DFT results

Sn₂As₂Te₅ (P3̄m1, trigonal)
functional: r2SCAN+rVV10
shear elastic modulus: 27 GPa
tensile modulus: 66 GPa

NdNiGa₂ (Cmmm, orthorhombic)
functional: r2SCAN+rVV10
CIELAB a* − b*: -5.1

YCoSb₂ (P4/nmm, tetragonal)
functional: DFT-r2SCAN
maximum local magnetic moment: 1.31 Bohr magnetons
saturation magnetic polarisation J_s: 0.00 T
spin polarization ratio at the Fermi energy (absolute value): 0.00 %
magnetic energy difference ΔE = E_other − E_FM (lowest-energy other order): -11 meV per magnetic atom

SrRh2B2 (Fddd)
functional: DFT-r2SCAN
ΔH_f: -0.65 eV/atom